Simulation summary

Compound  Symmetry  System  Functional  Average DOS within approximately ±0.2 eV of the Fermi level [states/eV per atom]  Spin polarization near the Fermi level [%]  Maximum site-projected spin moment [μ_B]
bcc Fe  Im-3m  (111) surface, 5.6 Å film  LDA  1.622  16.05  2.585